Calculated properties

| Crystal | Symmetry | Case | Theory | Remark | Work function Φ [eV] |
|---|---|---|---|---|---|
| WRuNi2 | I-4m2 | (100) surface, 3.7 Å film | HSE06 | - | 4.70 |
| Mo₃Ta₄(0001) | #166 | 19.6 Å film | r2SCAN | - | 3.74 |
| Sn₂In₂Mg₅ | - | slab cut parallel to the (001) plane, about 12 Å thick (on the ordered crystal's own axes) | r2SCAN | - | 3.71 |
| Cu₂RhTi(100) | #139 | 7.1 Å film | r2SCAN | - | 4.43 |
| AlNiLaMg | - | slab cut parallel to the (110) plane, about 8 Å thick (on the ordered crystal's own axes), with Tl for the outermost Al | HSE06 | - | 4.02 |
| Al₂Hf₃(100) | #136 | 3.7 Å film | HISS | - | 3.99 |
| Zn₄IrSc₅(101) | #123 | 12.8 Å film | BLYP | - | 2.19 |
| Ga₆Te₅Se | - | tin replacing gallium (Sn_{Ga}) (site 2 of 6) in a sheet, 1 in 18 | HSE06 | doubtful | 4.36 |
| Al₃ZnMg₃(101̄1) | #176 | 7.7 Å film | r2SCAN | - | 4.01 |
| TaMnCo2 | Fm-3m | (110) surface, 6.2 Å film | r2SCAN | - | 4.69 |
| Pt₄RuW₅(101) | #123 | 10.8 Å film | r2SCAN | - | 4.93 |
| TiTaAl | - | (10-10) film, about 8 Å thick | PBEsol | - | 3.97 |
| Ni₂Hf₂Mg(100) | #127 | 10.8 Å film | r2SCAN | - | 3.85 |
| TaVCSe₂ | - | bromine replacing selenium (Br_{Se}) (next to 3 Ta) in a sheet, 25% Br | HISS | doubtful | 4.44 |
| AlZnMg₃(100) | #12 | 10.4 Å film | OFR2 | - | 3.41 |
| In₃Ir₂ | - | slab cut parallel to the (0001) plane, about 11 Å thick, with Zn for the outermost In | optB88-vdW | - | 4.59 |
| Mn₂NbS₆ | - | oxygen replacing sulfur (O_{S}) (next to 1 Mn and 2 Nb) in a sheet, 1 in 18 | r2SCAN | doubtful | 5.46 |
| AgAuMn(110) | #107 | 4.7 Å film | r2SCAN+rVV10 | - | 4.41 |
| L10 PtV(101) | - | 19.8 Å film | r2SCAN | - | 5.06 |
| Cu₂Ca₃O₄Br₂ | #139 | ultrathin sheet, 1 layer | r2SCAN+D3(BJ) | - | 5.72 |
| CuNi₂(101) | #141 | 10.3 Å film | PBEsol | - | 4.83 |
| CrMo₂W(110) | #99 | 6.5 Å film | HSE06 | - | 4.82 |
| Ru2CuAl3 | P4/nmm | (100) surface, 8.5 Å film | HSE06 | - | 4.90 |
| VZr₂Se₆ | - | antimony replacing selenium (Sb_{Se}) in a sheet, 1 in 24 | EV93 | doubtful | 4.96 |